First-principles data

sulfur at the Σ13 (320) symmetric tilt boundary about the [001] axis in fcc copper, 1.45 solutes per nm² of boundary / DFT-PBEsol (remark: the same calculation in r2SCAN missed its lab check) / segregation energy at the most favorable segregation site, referenced to the lowest-energy bulk Cu site (negative means segregation is favorable) -0.84 eV